DFT results

Compound & Space group & System & Theory & Remark & Result \\
\hline
amorphous In-Ga-Zn oxide (In:Ga:Zn = 2:1:1) & - & In atom (neighbours O at 2.05, 2.10, 2.10, 2.14 and 2.26 Å; nearest metal In at 3.07 Å; 2.22 Å from the defect) at an O vacancy (charge +2; the missing O was bonded to 3 In and 1 Zn; nearest metals In at 2.2 Å, In at 2.2 Å, In at 2.4 Å, Zn at 2.9 Å and In at 3.6 Å) & r2SCAN ΔSCF & not checked against measurements; a learned potential made the glass; includes a lasting rearrangement of the glass; without the cell's charged background, about 0.2 eV higher per unit of positive charge & E$_{B}$(In 3d) − ⟨E$_{B}$(In 3d, defect-free film)⟩ 0.45 eV \\
antipolar orthorhombic Pbca Hf$_{0.5}$Zr$_{0.5}$O$_{2}$ with a titanium cation fraction of 6.25% & - & Hf$_{15}$Zr$_{15}$Ti$_{2}$O$_{64}$ SQS supercell, one configuration, matched to the polar phase's (001) plane at +1% biaxial strain, own lowest-energy orientation & HSE06 on r2SCAN+rVV10 geometries & not checked against measurements & theoretical energy gap (counting any defect levels) 4.6 eV \\
an O vacancy in amorphous In-Ga-Zn oxide (In:Ga:Zn = 1:3:2) & - & 168-atom sample no. 2 & HISS + transition-state theory with r2SCAN prefactors & a learned potential made the glass; not checked against measurements & log10 of the defect diffusivity in cm²/s, charge +2, 100 °C -30.9; log10 of the defect diffusivity in cm²/s, charge +2, 200 °C -24.5; log10 of the defect diffusivity in cm²/s, charge +2, 300 °C -20.4; log10 of the defect diffusivity in cm²/s, charge +2, 400 °C -17.5 \\
monoclinic HfO2 & P21/c & interstitial Hf, charge -1, spin 1/2, about C1 symmetry, nucleus: Hf with 6 O at 2.11 to 2.50 Å and 3 Hf at 2.61 to 2.84 Å, part of the defect and with the most spin & HSE06 & - & Voronoi atomic spin population ρ 0.231 electrons; s-orbital spin population in the atom's PAW sphere 0.004 electrons; p contribution to the site's PAW-sphere spin magnetisation 0.016 electrons; N$_{d}$↑ − N$_{d}$↓ in the atom's PAW sphere 0.131 electrons \\
cristobalite-like GeSe$_{2}$ & No. 122 & C$_{Se}$ & r2SCAN+rVV10 with HSE06 band edges & - & zero-phonon line energy E$_{ZPL}$ for capture of a hole by the defect with charge -2 1.48 eV; relaxation energy E$_{rel}$ (hole capture, initial charge -2) 0.31 eV; mean phonon energy of the q → q + 1 hole-capture transition with q = -2 30 meV; HR factor S, lower limit (h⁺ capture, charge state -2) 10.2; classical hole capture barrier from the configuration coordinate diagram (initial charge -2) 1.11 eV; emission FWHM at room temperature for hole capture in charge state -2 0.31 eV \\
hydrolysis in liquid water of the Si–C linkage of a Si(OSiH$_{3}$)(OH)$_{2}$-CH$_{3}$ cluster representing a low-dielectric-constant organosilicate & - & direct reaction in pure water with no adduct, 3 more waters included explicitly, alternative to the lowest route found & ωB97M-V/C-PCM//B3LYP-D4 & this method missed its lab check & free energy of activation ΔG$_{act}$ (25 °C, max. rise from reactants or any prior minimum) 208.8 kJ mol⁻¹ \\
(2,4-dimethylpentadienyl)(ethylcyclopentadienyl)ruthenium adsorbed on hydroxylated anatase TiO2(001), with 4.7 terminal OH per nm² & - & undissociated, 0.78 molecules/nm² & HSE06-D3//r2SCAN+rVV10 & not checked against measurements; the real surface's reconstruction is left out & adsorption energy, negative when adsorption is favourable -1.28 eV \\
amorphous In-Zn oxide (In:Zn = 5:1) & - & O atom (bonded to 3 In and 1 Zn; 4.00 Å from the defect) at an O vacancy holding two H (charge +2; as one H on metal and a hydroxyl; the missing O was bonded to 3 In; nearest metals In at 2.1 Å, In at 2.1 Å, In at 2.3 Å, In at 3.4 Å and In at 3.6 Å) & r2SCAN & such values missed their lab check; a learned potential made the glass; includes a lasting rearrangement of the glass & C_Q (e²qQ/h) of ¹⁷O -1.94 MHz; EFG asymmetry parameter η 0.86 \\